We ran r2SCAN+rVV10 on K2 Pb1 Sb2 Sn1 (P3m1) and found that its mean Bader basin volume V_Bader of K is 20.8 Å^3, its mean Bader basin volume V_Bader of Pb is 34.5 Å^3, its mean Bader basin volume V_Bader of Sn is 34.4 Å^3 and its mean Bader basin volume V_Bader of Sb is 42.5 Å^3.

When Cu3 Ga8 Sc3 (Immm) is calculated with r2SCAN meta-GGA, the density of states at the Fermi level is 0.37 per eV per atom.

We ran r2SCAN meta-GGA on Ag2 Cs8 Hg1 O1 (P-1) and found that its nearest-neighbour Ag–Ag distance is 2.83 Å, its minimum Cs–O interatomic distance is 2.84 Å, its minimum Cs–Hg interatomic distance is 3.64 Å and its minimum Cs–Ag interatomic distance is 3.80 Å.

When AsTeSe4 (C2/m) is calculated with r2SCAN+rVV10, the reflectance (λ = 450 nm) is 54 %, the reflectance (λ = 550 nm) is 51 %, the reflectance (λ = 633 nm) is 46 % and the reflectance (λ = 650 nm) is 45 %.